GGA-PBEsol gives Al₃Lu in amorphous form (melt-quenched) (remark: a learned potential made the glass) a shortest Lu–Lu distance of 3.09 Å, a closest Lu···Al contact of 2.77 Å and a shortest Al–Al distance of 2.50 Å.